Calculated properties

anatase TiO2 (space group I41/amd), N on O's site, charge 0, spin 1/2, about C2v symmetry, nucleus: Ti with 5 O at 1.92 to 2.00 Å and 1 N at 1.98 Å, 1.98 Å from the atom with the most spin, mean of 2 alike / HSE06 (remark: this charge is never the stable one) / A_iso(⁴⁷Ti): 4.11 MHz / ⁴⁷Ti anisotropic hyperfine coupling b (A∥ = a + 2b): 0.21 MHz / ⁴⁷Ti QCC: 14.5 MHz / asymmetry parameter η: 0.86 / ∫(ρ↑ − ρ↓) dV over the atom's Voronoi cell: -0.019 electrons / atomic s spin population ρs (PAW sphere): -0.002 electrons